Calculations on Sc16O15 (space group R-3m) with r²SCAN+rVV10 yield a shear modulus of 102 GPa and a Young's modulus of 258 GPa.